Within ωB97M-V//r2SCAN+rVV10 with a CCSD(T) cluster correction, the reaction GeH4(g) + H* → GeH3* + H2(g) (exchange with a surface group; the molecule's Ge atom gives one of its own H atoms to the leaving group, and takes the surface's) at a surface Si atom on H-passivated Si(001)-(2×1) with −1.5% biaxial in-plane strain (2.29 nm² cell) (remark: not checked against measurements) is found to have a precursor-state adsorption energy before reaction (negative = bound) of -0.24 eV, an energy of reaction between isolated reactants and isolated products of -0.30 eV, a reaction energy ΔE, separated reactants → adsorbed products (before desorption) of -0.33 eV and a ΔE_des of the gaseous product of 0.03 eV.